Task: estimate the r²SCAN ΔSCF on r²SCAN+rVV10 geometries result for a Ga atom (in C4H10Ga; bonded to 2 C, and to 2 O of the surface) of reacted GaEt3 (split into C4H10Ga (on O) and C2H5 (on Ga)) on adsorbate-free β-Ga2O3(010) (adsorbed at a surface density of 0.73 × 10¹⁴ per cm²) (remark: its lab check passed, but had no case like this; the surface is metastable, as it has a lower form; other products may be lower).
Answer: Ga 2p3/2 relative binding energy (substrate line set to zero) -0.23 eV, ΔBE_initial(Ga 2p3/2) vs. substrate peak 0.14 eV and final-state (screening) contribution to the Ga 2p3/2 binding energy shift from the substrate line -0.37 eV

Task: estimate the r²SCAN ΔSCF on r²SCAN+rVV10 geometries result for a surface Ga atom (bonded to 3 N, and to N of the adsorbate; level with the adsorbate-free surface's top heavy atom) beside intact adsorbed SiMe3(NMe2) on clean GaN(10-10) slab (adsorbed at a surface density of 1.01 × 10¹⁴ per cm²) (remark: its lab check passed, but had no case like this; at best metastable, as a reacted form is lower).
Answer: Ga 2p3/2 relative binding energy (substrate line set to zero) 0.27 eV, ΔBE_initial(Ga 2p3/2) vs. substrate peak 0.18 eV and final-state (screening) contribution to the Ga 2p3/2 binding energy shift from the substrate line 0.09 eV

Task: estimate the r²SCAN ΔSCF on r²SCAN+rVV10 geometries result for a surface Ga atom (bonded to 3 As, and to O of the adsorbate; 0.5 Å below the adsorbate-free surface's top heavy atom; one of 2 alike) beside intact adsorbed Si(OEt)4 on clean GaAs(110) slab (adsorbed at a surface density of 0.74 × 10¹⁴ per cm²) (remark: its lab check passed, but had no case like this).
Answer: Ga 2p3/2 relative binding energy (substrate line set to zero) 0.28 eV, ΔBE_initial(Ga 2p3/2) vs. substrate peak -0.03 eV and final-state (screening) contribution to the Ga 2p3/2 binding energy shift from the substrate line 0.31 eV